Calculated properties

At the DFT (r2SCAN) level, Al3 B1 N2 P2 (P3m1) shows a lattice parameter a of 3.299 angstrom, a lattice parameter c of 11.14 angstrom, a D_calc of 2.874 g/cm3, an average nearest-neighbor distance of 1.898 angstrom and a minimum interatomic distance of 1.589 angstrom.